Formula, Space group, System, Theory, Result
MnPbNa2Cl6, R3, "neutral manganese on the chlorine site (site 2 of 2), 30 atoms per supercell", DFT-PBEsol, total spin magnetic moment of the cell 19 μ_B; highest spin magnetic moment among all atomic sites 4.400 μ_B
Cu6NiSc2, C2/m, -, DFT-PBEsol, average volume per atom 13.1 Å^3/atom